Simulation summary

[RPBE//r2SCAN+rVV10] (111) surface of cubic bixbyite In₂O₃, initially clean, following adsorption of 5.1 HBr nm⁻², reaction HBr(g) → HBr(surface, split or whole), surface area of 1.78 nm² per cell (remark: not checked against measurements; a rebuilt layer, which a real surface needn't reach): mean reaction energy between 3.4 nm⁻² and this coverage = -1.05 eV
[r2SCAN+rVV10] initially bare monoclinic WO3(001), after replacing 3.7 O per nm² by S, reaction O(surface) + 1/2 S2(g) → S(surface) + 1/2 O2(g), 1.08 nm² cell (remark: not checked against measurements): integral reaction energy at this coverage, averaged from zero coverage = 1.79 eV
[RPBE//r2SCAN+rVV10] initially bare rutile SnO2(110), after replacing 4.7 O per nm² by 2 F each, reaction O(surface) + F2(g) → 2 F(surface) + 1/2 O2(g), 1.29 nm² cell (remark: not checked against measurements; sensitive to the slab's thickness): integral reaction energy at this coverage, averaged from zero coverage = -4.21 eV
[rev-vdW-DF2//r2SCAN+rVV10] initially bare Rh(100), after adsorbing 13.9 F per nm², reaction F(g) → F(surface), 1.15 nm² cell (remark: r2SCAN+rVV10 missed its lab check): integral reaction energy at this coverage, averaged from zero coverage = -3.66 eV
[rev-vdW-DF2//r2SCAN+rVV10] I adsorbed on clean ZrN(100), coverage 1.2 nm⁻², reaction I(g) → I(surface), surface area of 0.84 nm² per cell (remark: not checked against measurements): integral reaction energy at this coverage, averaged from zero coverage = -3.56 eV
[rev-vdW-DF2//r2SCAN+rVV10] I-covered Ge(100) at 4.7 I atoms/nm², starting from the clean p(2×2) buckled-dimer surface, reaction 1/2 I2(g) → I(surface), surface area of 1.28 nm² per cell (remark: r2SCAN+rVV10 missed its lab check on metals): integral reaction energy at this coverage, averaged from zero coverage = -1.42 eV, mean reaction energy between 3.1 nm⁻² and this coverage = -1.32 eV
[r2SCAN+rVV10] initially bare GaAs(110), after adsorbing 13.3 H per nm², reaction 1/2 H2(g) → H(surface), 1.35 nm² cell (remark: this method missed its lab check on metals; a rebuilt layer, which a real surface needn't reach): integral reaction energy at this coverage, averaged from zero coverage = 0.01 eV, mean reaction energy between 11.8 nm⁻² and this coverage = 0.29 eV
[rev-vdW-DF2//r2SCAN+rVV10] Br-covered Mo(100) at a coverage of 7.6 Br atoms/nm², starting from the clean surface, reaction 1/2 Br2(g) → Br(surface), surface area of 0.79 nm² per cell (remark: r2SCAN+rVV10 missed its lab check; r2SCAN+rVV10's magnetism here may be an artefact): integral reaction energy at this coverage, averaged from zero coverage = -2.77 eV, mean reaction energy between 5.1 nm⁻² and this coverage = -2.41 eV
[rev-vdW-DF2//r2SCAN+rVV10] initially bare α-quartz SiO2(0001), closed by siloxane bridges, after replacing 0.7 O per nm² by S, reaction O(surface) + H2S(g) → S(surface) + H2O(g), surface area of 1.44 nm² per cell (remark: not checked against measurements): integral reaction energy at this coverage, averaged from zero coverage = 1.56 eV
[HSE06//r2SCAN+rVV10] rearranged bare (0001)-oriented beta-Si₃N₄ surface after adsorbing 4.0 × 10¹⁴ Cl atoms/cm², reaction HCl(g) → Cl(surface) + 1/2 H2(g), surface area of 1.50 nm² per cell (remark: not checked against measurements; a rebuilt layer, which a real surface needn't reach; its edge-sharing tetrahedra may be unusually reactive): integral reaction energy at this coverage, averaged from zero coverage = -1.27 eV
[r2SCAN+rVV10] rearranged form of hydroxylated tetragonal SrTiO3(001), SrO-ended, with OH that bridge two Sr and lattice OH, after replacing 6.6 OH per nm² by Br, reaction OH(surface) + HBr(g) → Br(surface) + H2O(g), 1.21 nm² cell (remark: not checked against measurements; a rebuilt layer, which a real surface needn't reach): integral reaction energy at this coverage, averaged from zero coverage = -0.72 eV, mean reaction energy between 5.0 nm⁻² and this coverage = -0.28 eV
[rev-vdW-DF2//r2SCAN+rVV10] Cl adsorbed on clean Si(111)-2×2 (adatom and rest-atom structure), 1.3 atoms/nm², reaction Cl(g) → Cl(surface), surface area of 1.53 nm² per cell (remark: r2SCAN+rVV10 missed its lab check on metals): integral reaction energy at this coverage, averaged from zero coverage = -3.92 eV
[rev-vdW-DF2//r2SCAN+rVV10] F-covered Au(111) at a coverage of 10.3 F atoms/nm², starting from the clean surface, reaction 1/2 F2(g) → F(surface), surface area of 0.87 nm² per cell (remark: r2SCAN+rVV10 missed its lab check; a rebuilt layer, which a real surface needn't reach): integral reaction energy at this coverage, averaged from zero coverage = -1.60 eV, mean reaction energy between 6.9 nm⁻² and this coverage = -1.50 eV
[rev-vdW-DF2//r2SCAN+rVV10] reconstructed C54 TiSi₂(001) slab with 11.5 Br per nm² adsorbed, reaction HBr(g) → Br(surface) + 1/2 H2(g), surface area of 1.57 nm² per cell (remark: not checked against measurements; a rebuilt layer, which a real surface needn't reach): integral reaction energy at this coverage, averaged from zero coverage = -1.25 eV
[RPBE//r2SCAN+rVV10] initially bare bixbyite Y₂O₃(111) after replacing 6.2 O per nm² with S, reaction O(surface) + H2S(g) → S(surface) + H2O(g), surface area of 1.94 nm² per cell (remark: not checked against measurements; a rebuilt layer, which a real surface needn't reach): integral reaction energy at this coverage, averaged from zero coverage = 0.16 eV, mean reaction energy between 4.6 nm⁻² and this coverage = 0.28 eV
[r2SCAN+rVV10] NH₂/H-terminated AlN(101̄0) (NH₂ on every top Al, H on every top N) with 2.2 NH₂ nm⁻² exchanged for Br, reaction NH2(surface) + HBr(g) → Br(surface) + NH3(g), surface area of 0.93 nm² per cell (remark: not checked against measurements): integral reaction energy at this coverage, averaged from zero coverage = -0.94 eV, mean reaction energy between 1.1 nm⁻² and this coverage = -0.91 eV
[r2SCAN+rVV10] I adsorbed on clean InP(110), coverage 4.1 nm⁻², reaction I(g) → I(surface), surface area of 1.47 nm² per cell (remark: this method missed its lab check on metals; a rebuilt layer, which a real surface needn't reach): integral reaction energy at this coverage, averaged from zero coverage = -2.54 eV
[r2SCAN+rVV10] S-covered Cu(100) at a coverage of 1.0 S atoms/nm², starting from the clean surface, reaction S(g) → S(surface), surface area of 1.01 nm² per cell (remark: this method missed its lab check): integral reaction energy at this coverage, averaged from zero coverage = -5.29 eV
[RPBE//r2SCAN+rVV10] I-covered Ru(0001) at a coverage of 7.9 I atoms/nm², starting from the clean surface, reaction HI(g) → I(surface) + 1/2 H2(g), surface area of 0.76 nm² per cell (remark: r2SCAN+rVV10 missed its lab check): integral reaction energy at this coverage, averaged from zero coverage = -0.90 eV
[RPBE//r2SCAN+rVV10] O-covered Ir(111) at a coverage of 5.2 O atoms/nm², starting from the clean surface, reaction O(g) → O(surface), surface area of 0.76 nm² per cell (remark: r2SCAN+rVV10 missed its lab check): integral reaction energy at this coverage, averaged from zero coverage = -4.23 eV
[RPBE//r2SCAN+rVV10] initially bare GaN(10-10), after replacing 2 N by 3 O at 2.0 places per nm², reaction 2 N(surface) + 3/2 O2(g) → 3 O(surface) + N2(g), surface area of 0.99 nm² per cell (remark: not checked against measurements): integral reaction energy at this coverage, averaged from zero coverage = -8.28 eV
[HSE06//r2SCAN+rVV10] initially bare α-Al2O3(1-102), after replacing 8.2 O per nm² by S, reaction O(surface) + 1/2 S2(g) → S(surface) + 1/2 O2(g), surface area of 1.22 nm² per cell (remark: not checked against measurements; a rebuilt layer, which a real surface needn't reach): integral reaction energy at this coverage, averaged from zero coverage = 2.30 eV
[rev-vdW-DF2//r2SCAN+rVV10] O-exchanged, initially bare NbN(100) (5.2 N nm⁻² replaced), reaction N(surface) + H2O(g) + 1/2 H2(g) → O(surface) + NH3(g), surface area of 0.78 nm² per cell (remark: not checked against measurements; the slab may be too thin): integral reaction energy at this coverage, averaged from zero coverage = -0.21 eV, mean reaction energy between 2.6 nm⁻² and this coverage = -0.31 eV
[r2SCAN+rVV10] rearranged form of bare monoclinic ZrO2(001), after replacing 5.6 O per nm² by S, reaction O(surface) + 1/2 S2(g) → S(surface) + 1/2 O2(g), surface area of 1.07 nm² per cell (remark: not checked against measurements; a rebuilt layer, which a real surface needn't reach): integral reaction energy at this coverage, averaged from zero coverage = 1.57 eV